SrLaAgS3 (space group Pnma) was studied in r2SCAN+rVV10, where its average Bader charge of Ag equals 0.22 e, its average Bader charge of Sr equals 1.56 e, its average Bader charge of La equals 1.88 e and its average Bader charge of S equals -1.22 e.
Within DFT (r2SCAN), In3ZnSc5 (space group P63/mcm) is found to have a Fermi-level DOS projected onto Sc 3d orbitals (per eV per Sc atom) of 1.11, a Fermi-level DOS projected onto Zn 3d orbitals (per eV per Zn atom) of 0.011, a Fermi-level DOS projected onto In 5s orbitals (per eV per In atom) of 0.011 and a Fermi-level DOS projected onto In 5p orbitals (per eV per In atom) of 0.29.
Within DFT (r2SCAN), In10Ag2Ba (space group Fmmm) is found to have an average Bader volume of Ba of 30.2 Å³, an average Bader volume of Ag of 21.1 Å³ and an average Bader volume of In of 26.7 Å³.
Within DFT (r2SCAN), monoclinic Pr2SiO4Te is found to have an electric field gradient V_zz at Si of -1.70 ×10²¹ V/m², an electric field gradient asymmetry η at the silicon nucleus of 0.50, an electric field gradient V_zz at Te of 5.66 ×10²¹ V/m² and an electric field gradient asymmetry η at the tellurium nucleus of 0.59.
Within DFT (r2SCAN), GdAuIn (space group P-62m) is found to have a d(log moment)/d(log volume) of 0.05 and a hydrostatic bulk modulus of 90.1 GPa.
C5H9O4PS (space group Pna21) was studied in r2SCAN+rVV10, where its distance to the convex hull equals 205 meV per atom, its cohesive energy equals 4.43 eV/atom and its calculated density equals 1.75 g/cm3.
Ru3HfSc2 (space group P-3m1) was studied in DFT (r2SCAN), where its dip position in the reflection spectrum equals 720 nm and its reflectivity at the bottom of the spectral dip equals 34 %.
Within r2SCAN+rVV10, NpCsBr4 (space group Cmcm) is found to have an electron DOS effective mass of 26 m_0, a conduction band effective density of states N_c at 300 K of 3.3e+21 per cm³, a splitting between the lowest CB and the next like-spin CB of 0.00 eV, a hole DOS mass m_dh of 21 m_0, an effective density of states at the valence band edge at 300 K of 2.4e+21 per cm³ and a separation of the two highest valence bands in the VBM spin channel of 0.00 eV.
NpTl3Ge2Se6 (space group C2/m) was studied in r2SCAN+rVV10, where its NN Ge–Se separation equals 2.77 Å, its NN Np–Se separation equals 2.80 Å and its NN Tl–Se separation equals 3.24 Å.
Within r2SCAN+U shifted to the HSE06 gap, GaCrB2O6 (space group R-3) is found to have an index of refraction at 589 nm for light polarized perpendicular to the c-axis of 1.93 and a RI at 589 nm (along c) of 1.85.
Within r2SCAN+rVV10, C10H12S4 (space group P-1) is found to have a modulus of rigidity of 7.7 GPa, a modulus of elasticity in tension of 19.4 GPa, a lateral contraction ratio ν of 0.26, a calculated density of 1.60 g/cm3, a hydrostatic bulk modulus of 12.2 GPa and a Ranganathan–Ostoja-Starzewski anisotropy index of 4.0.
pyrite-type OsO2 was studied in hybrid DFT (HSE06), where its calculated VBM–CBM gap equals 0.00 eV.
Rb2CaSe2O6 (space group R-3m) was studied in r2SCAN+rVV10, where its energy separation ΔE to the next valence band equals 0.58 eV.
Ni5V2O8(OH)4 (space group C2/m) was studied in hybrid DFT (HSE06), where its largest absolute integrated magnetization in any Ni atomic sphere equals 1.72 μ_B.
Within DFT (r2SCAN), Th3Co3Sb4 (space group I-43d) is found to have a L* of 73, a CIE a* of 1, a CIE 1976 b* coordinate of -3 and a C* of 3.
Within DFT (r2SCAN), SbB2O4F (space group P32) is found to have a volume per atom of 10.6 Å^3/atom.